Simulation summary

| crystal | system | functional | remark | result |
|---|---|---|---|---|
| initially bare α-Al2O3(0001), then modified (added HF: 0.7 per nm²) | recoil ejection of F from the surface, kick along the outward normal to the F atom, which has 1 F-Al bond to the surface and is outermost, 1.37 nm² cell at 0 K | r2SCAN molecular dynamics | not checked against measurements | outward kinetic energy left to the F once it has escaped (estimated after a recoil of 10.53 eV) 2.66 eV |
| surface obtained by adding 17.8 F atoms per nm² to bare Al(110) | recoil ejection of F from the surface, kick along the outward normal to the F atom, which has 2 F-Al bonds to the surface and is outermost, 0.90 nm² cell at 0 K | r2SCAN molecular dynamics | not checked against measurements; the fragment may still share charge with the slab where its flight was stopped | outward kinetic energy left to the F once it has escaped (estimated after a recoil of 10.02 eV) 0.28 eV |